First-principles data

[HSE06] Si, vacancy adjacent to an interstitial O atom (Va_Si–Oᵢ), charge -1, spin 1/2, about C2v symmetry, nucleus: Si with 4 Si at 2.35 to 2.36 Å, 3.94 Å from the atom with the most spin, mean of 4 alike: Voronoi spin population of the atom = 0.018 electrons, local s-channel spin population (PAW-sphere projection) = 0.002 electrons, p-orbital spin population in the atom's PAW sphere = 0.006 electrons, atomic d spin population ρd (PAW sphere) = 0.001 electrons